| Formula | Case | Functional | Remark | Result |
|---|---|---|---|---|
| gaseous SiOF | name: fluorooxosilicon | G0W0@ωB97X-D3(BJ)//ωB97X-D3(BJ) | not checked against measurements | binding energy of occupied level 7 (counted from the highest, with levels of like energy grouped) 19.3 eV; binding energy of occupied level 8 (counted from the highest, with levels of like energy grouped) 19.8 eV; binding energy of occupied level 9 (counted from the highest, with levels of like energy grouped) 29.1 eV; binding energy of occupied level 10 (counted from the highest, with levels of like energy grouped) 29.8 eV; binding energy of occupied level 11 (counted from the highest, with levels of like energy grouped) 38.5 eV |
| gaseous WF6(NHMe2) | name: (dimethylamine)hexafluorotungsten | G0W0@ωB97X-D3(BJ)//ωB97X-D3(BJ) | not checked against measurements | binding energy of occupied level 7 (counted from the highest, with levels of like energy grouped) 14.5 eV; binding energy of occupied level 8 (counted from the highest, with levels of like energy grouped) 14.9 eV; binding energy of occupied level 9 (counted from the highest, with levels of like energy grouped) 15.2 eV; binding energy of occupied level 10 (counted from the highest, with levels of like energy grouped) 15.2 eV; binding energy of occupied level 11 (counted from the highest, with levels of like energy grouped) 15.6 eV; binding energy of occupied level 12 (counted from the highest, with levels of like energy grouped) 15.8 eV |